r²SCAN+U run on MnF₄ (manganese fluoride) (P4₃2₁2, #96) finished: net magnetic moment = 0.00 μB per atom
r2SCAN run on CaAg intermetallic (Cmcm, #63) finished: net magnetic moment = 0.00 μB per atom
PBE run on SrRuSi₃ (strontium ruthenium silicide) (I4mm, #107) finished: net magnetic moment = 0.00 μB per atom
PBEsol run on Li₂HgBr₄ (lithium mercury bromide) (P4̄2m, #111) finished: net magnetic moment = 0.00 μB per atom
r²SCAN+rVV10 run on beta-ZrNCl finished: net magnetic moment = 0.00 μB per atom
r²SCAN+D4 run on Hg₂SO₄ (C2/c, #15) finished: net magnetic moment = 0.00 μB per atom
r2SCAN run on Ba₄O₃Te (Pmmm, #47) finished: net magnetic moment = 0.00 μB per atom
r²SCAN+rVV10 run on Mo3Te2S4 (Cmcm) finished: net magnetic moment = 0.00 μB per atom
r2SCAN run on ThRuBN (P4/nmm, #129) finished: net magnetic moment = 0.00 μB per atom
r2SCAN run on YCuGe (yttrium copper germanide) (P6₃/mmc, #194) finished: net magnetic moment = 0.00 μB per atom
r2SCAN run on ScAl₂N₃ (scandium aluminum nitride) (Cmc2₁, #36) finished: net magnetic moment = 0.00 μB per atom
r²SCAN+rVV10 run on Ga₄SnTeSe₃ (Pa3̄, #205) finished: net magnetic moment = 0.00 μB per atom
r2SCAN run on monoclinic RuP₄ finished: net magnetic moment = 0.00 μB per atom
r2SCAN run on CsLaSe6 (P4/nbm) finished: net magnetic moment = 0.00 μB per atom
r2SCAN run on HfGe (hafnium germanide) (Cmcm, #63) finished: net magnetic moment = 0.00 μB per atom
r2SCAN run on K₂Ba₂Pt intermetallic (P6₃/mmc, #194) finished: net magnetic moment = 0.00 μB per atom
PBE run on MgCu2Sn (Fm-3m) finished: net magnetic moment = 0.00 μB per atom
r2SCAN run on ilmenite-type MgGeO₃ (R3̄, #148) finished: net magnetic moment = 0.00 μB per atom
r²SCAN+D4 run on YSeF (Pmmn, #59) finished: net magnetic moment = 0.00 μB per atom
r2SCAN run on Ti₃Nb₂Mo intermetallic (P3m1, #156) (remark: the magnetic order is undecided) finished: net magnetic moment = 0.06 μB per atom
PBEsol run on HfTiCCl₂ (P2₁/m, #11) finished: net magnetic moment = 0.00 μB per atom
r2SCAN run on Zn₂(NH₂)As (Cmcm, #63) finished: net magnetic moment = 0.00 μB per atom
r2SCAN run on Pb(SCN)Cl (P1̄, #2) finished: net magnetic moment = 0.00 μB per atom
r²SCAN+rVV10 run on LiTl₃Bi intermetallic (I4mm, #107) finished: net magnetic moment = 0.00 μB per atom
r²SCAN+rVV10 run on NbOBr₂ (Cm, #8) finished: net magnetic moment = 0.00 μB per atom
r²SCAN+rVV10 run on LiLu₂CuTe₄ (lithium lutetium copper telluride) (P1̄, #2) finished: net magnetic moment = 0.00 μB per atom
r2SCAN run on Ra₄Hg intermetallic (I4/m, #87) finished: net magnetic moment = 0.00 μB per atom
r2SCAN run on RhIrAl₂ intermetallic (Fm3̄m, #225) finished: net magnetic moment = 0.00 μB per atom
r²SCAN+rVV10 run on SnF₄ (tin fluoride) (I4/mmm, #139) finished: net magnetic moment = 0.00 μB per atom
PBE run on ScNiAsH (P3m1, #156) finished: net magnetic moment = 0.00 μB per atom
r2SCAN run on NbH3As2O9 (Cc) finished: net magnetic moment = 0.00 μB per atom
r²SCAN+rVV10 run on SnO (tin oxide) (Cmce, #64) finished: net magnetic moment = 0.00 μB per atom